First-principles data

* a shorted capacitor of polar (Pca21) Hf0.5Zr0.5O2 (001) between Mo(110) electrodes, 8 cation planes thick, ordered alloy, bcc Mo strained to fit the film, abrupt single-domain model, polarization counted from cubic fluorite, with Ta in place of all the outermost cations and 1/2 O added for each outermost cation at its top interface, polarized away from the top interface: RPBE on r2SCAN+rVV10 geometries (remark: not checked against measurements) electron barrier shift ΔΦe at the upper interface (nonstoichiometric minus stoichiometric) 0.51 eV
* the gas-phase oxidative addition CoCl2 + HI → CoHCl2I: ωB97X-D3(BJ) (remark: spin-contaminated; a species has a lower, rearranged form) q_Hirshfeld(Co) in the product 0.21 e
* monoclinic zirconium oxide (P2_1/c), defect pair of F on the O site and Sr on the Zr site, charge 0, spin 1/2, on the O site with 3 Zr at a mean 2.09 Å, about C1 symmetry, nucleus: Zr with 7 O at 2.05 to 2.25 Å, 3.12 Å from the atom with the most spin: hybrid DFT (HSE06) (remark: this charge is never the stable one; the isotropic part is numerically unsure by about 3 MHz; the isotropic part lacks core polarization) isotropic hyperfine parameter a for zirconium-91 4.19 MHz
* rhombohedral LaAlO3 (R-3c), F migration by the interstitial mechanism, path: the lowest for long-range travel within one plane, charge +1: DFT (PBEsol) (remark: rough, as the host's stress is far from linear; depends on the cell's size; a rival form or path lies close; not checked against measurements) lowest principal component of the activation elastic dipole tensor, transition state minus the orientation average of the ground state (positive if the crystal expands) -7.7 eV, middle principal value of the elastic dipole difference between the transition state and the orientational average of the ground state, positive for expansion 5.0 eV, ΔP_max, largest principal elastic dipole of the transition state after subtracting the orientation-averaged ground-state dipole (positive for dilatation of the crystal) 6.6 eV